Simulation summary

Formula, System, Functional, Remark, Result
RhCl* → Rh* + Cl* on O-precovered Rh(211) (7.5 O/nm²), surface cell area 1.07 nm², rev-vdW-DF2, "this method missed its lab check on clean surfaces' barriers; the layer rearranges into a higher form than its reference, and a lower one may exist; the barrier may be far too high, as the path may not begin at the reactant's lowest pose; the surface itself rearranges", "forward barrier Ea,fwd, referenced to the adsorbed reactant 0.77 eV"
reaction Si2* → 2 Si* on Ni/Si-terminated NiSi(111), -, RPBE//rev-vdW-DF2, "an adsorbate's atoms are at most weakly bonded to each other; the barrier may be far too high, as the path may not begin at the reactant's lowest pose", "forward barrier Ea,fwd, referenced to the adsorbed reactant 0.69 eV"
reaction Ru(Me-amd)(CO)* → Ru(Me-amd)* + CO* on Al-terminated RuAl(100), "Me-amd: N,N'-dimethylacetamidinate", r²SCAN+rVV10//rev-vdW-DF2, the same calculation in rev-vdW-DF2 missed its lab check, "forward barrier Ea,fwd, referenced to the adsorbed reactant 2.41 eV"
CHCC(ads) → CH(ads) + C2(ads) on NiSi₂(111) with Si termination, -, rev-vdW-DF2, this method missed its lab check; the surface itself rearranges; a much lower path may exist, "forward barrier Ea,fwd, referenced to the adsorbed reactant 1.95 eV"
reaction Ru(dmbd)(CO)3* → Ru(CO)3* + dmbd* on Ru(0001), "dmbd: 2,3-dimethylbutadiene", RPBE//rev-vdW-DF2, "a ligand is bound by another atom than usual; the path may rise further; only an estimate, as no saddle converged", "forward barrier Ea,fwd, referenced to the adsorbed reactant 1.12 eV"
MoOBr(ads) → MoO(ads) + Br(ads) on the Mo(321) surface, -, rev-vdW-DF2, this method missed its lab check, "forward barrier Ea,fwd, referenced to the adsorbed reactant 0.04 eV"
the reaction SiH2OCH(CH3)2* → CH3CH(CH3)O* + SiH2* on Si-terminated C54-TiSi2(111), -, rev-vdW-DF2, this method missed its lab check, "forward barrier Ea,fwd, referenced to the adsorbed reactant 0.34 eV"
"transfer of CH₂ from adsorbed W(CH₂) to the W(110) surface, leaving a W adatom", -, r²SCAN+rVV10//rev-vdW-DF2, the same calculation in rev-vdW-DF2 missed its lab check, "forward barrier Ea,fwd, referenced to the adsorbed reactant 0.20 eV"
conversion of SiH₂N(C(CH₃)(NCH(CH₃)₂))(CH(CH₃)₂) adsorbed on Co(0001) into surface-bound SiHN(C(CH₃)(NCH(CH₃)₂))(CH(CH₃)₂) and one hydrogen adatom, -, r²SCAN+rVV10//rev-vdW-DF2, "the same calculation in rev-vdW-DF2 missed its lab check; its magnetic state may differ from rev-vdW-DF2's; the barrier may be far too high, as the path may not begin at the reactant's lowest pose", "forward barrier Ea,fwd, referenced to the adsorbed reactant 0.76 eV"
the reaction H2* → 2 H* on Si-terminated TiSi(210) (axes b < c < a), -, optB88-vdW//rev-vdW-DF2, the same calculation in rev-vdW-DF2 missed its lab check, "forward barrier Ea,fwd, referenced to the adsorbed reactant 0.67 eV; transition-state energy referenced to the vapor-phase reactant 0.31 eV"
splitting of chemisorbed SiCl₂N(CH₃)₂ into adsorbed SiClN(CH₃)₂ and a chlorine adatom on Si-terminated MoSi₂(112) with the tetragonal structure, -, rev-vdW-DF2, this method missed its lab check, "forward barrier Ea,fwd, referenced to the adsorbed reactant 0.21 eV"
AlH(N(CH₃)₃)* decomposition to AlH* and N(CH₃)₃* over Ni(111), -, RPBE//rev-vdW-DF2, "only an estimate, as no saddle converged; further bonds break past the saddle", "forward barrier Ea,fwd, referenced to the adsorbed reactant 1.41 eV"
Al(CH₃)₃Cl(a) → Al(CH₃)₃(a) + Cl(a) on IrAl(110)-Al/Ir, -, optB88-vdW//rev-vdW-DF2, the same calculation in rev-vdW-DF2 missed its lab check; further bonds break past the saddle, "forward barrier Ea,fwd, referenced to the adsorbed reactant 0.17 eV"
reaction cyclo[CH(SiCl2)CHCHCHCH]* → (Cp)* + SiCl2* on Sc/Si-terminated ScSi(010) (axes c < a < b), -, r²SCAN+rVV10//rev-vdW-DF2, the same calculation in rev-vdW-DF2 missed its lab check; the program warned about an electronic state; the saddle is mainly another motion than the bond's breaking; further bonds break past the saddle, "forward barrier Ea,fwd, referenced to the adsorbed reactant 0.45 eV"
reaction Cu(acac)2* → Cu(CH3C(O)CHC(CH2)O)(acac)* + H* on Al-terminated θ-CuAl2(001) precovered with 15.9 Al per nm², "1.83 nm² cell, acac: acetylacetonate", RPBE//rev-vdW-DF2, a bond is so stretched that an adsorbate may be little more than its pieces; an adsorbed state may be short-lived; it may split as it lands, "forward barrier Ea,fwd, referenced to the adsorbed reactant 1.52 eV"
the reaction Ta(HI)N* → TaN* + HI* on N-terminated ε-TaN(10-11), -, r²SCAN+rVV10//rev-vdW-DF2, the same calculation in rev-vdW-DF2 missed its lab check; the saddle is mainly another motion than the bond's breaking; further bonds break past the saddle, "forward barrier Ea,fwd, referenced to the adsorbed reactant 0.52 eV"
the reaction NCHCHN* → CHCHN* + N* on Al/Ni-terminated NiAl(110), -, r²SCAN+rVV10//rev-vdW-DF2, the same calculation in rev-vdW-DF2 missed its lab check, "forward barrier Ea,fwd, referenced to the adsorbed reactant 1.80 eV"
elementary step MoOCl* + * → MoO* + Cl* on Mo₃Si(110) with Si termination, -, rev-vdW-DF2, this method missed its lab check, "forward barrier Ea,fwd, referenced to the adsorbed reactant 0.87 eV"
the reaction Ir(CH2CHCH2)* → Ir(CH2CHCH)* + H* on Ir(211), -, optB88-vdW//rev-vdW-DF2, the same calculation in rev-vdW-DF2 missed its lab check, "forward barrier Ea,fwd, referenced to the adsorbed reactant 0.56 eV"
CH₃I(a) → CH₃(a) + I(a) on RhAl(110)-Al/Rh, -, optB88-vdW//rev-vdW-DF2, the same calculation in rev-vdW-DF2 missed its lab check, "forward barrier Ea,fwd, referenced to the adsorbed reactant 0.68 eV; transition-state energy referenced to the vapor-phase reactant -0.24 eV"
CoI₂(a) → CoI(a) + I(a) on CoSi(100)-Co/Si, -, RPBE//rev-vdW-DF2, -, "forward barrier Ea,fwd, referenced to the adsorbed reactant 0.56 eV"
the reaction NH3* → NH2* + H* on Si-terminated HfSi(210) (axes b < c < a), -, rev-vdW-DF2, this method missed its lab check, "forward barrier Ea,fwd, referenced to the adsorbed reactant 1.18 eV; transition-state energy referenced to the vapor-phase reactant -0.13 eV"
the reaction SiH3* → SiH2* + H* on Si-terminated NbSi2(10-12), -, RPBE//rev-vdW-DF2, -, "forward barrier Ea,fwd, referenced to the adsorbed reactant 0.17 eV"
F transfer from Al(CH₃CH(CH₂)CH₃)3F* to the Al-terminated γ-TiAl(110) surface to give Al(CH₃CH(CH₂)CH₃)3* and F*, -, optB88-vdW//rev-vdW-DF2, "the same calculation in rev-vdW-DF2 missed its lab check; only an estimate, as no saddle converged", "forward barrier Ea,fwd, referenced to the adsorbed reactant 1.08 eV"